DFT results

orthorhombic Cl5 Cs2 I1 Sn2 [Amm2], -1% isotropic strain within the (001) plane by HSE06 → theoretical min. direct gap 1.887 eV, energy difference ΔE with respect to the unstrained lattice 1.152 meV/atom, avg. in-plane stress (+ = tension) -0.494 GPa
Ta2CrIr [P4/mmm], at 16 GPa by PBEsol (remark: without LO-TO splitting) → highest-frequency Γ mode without LO–TO splitting 295 cm^-1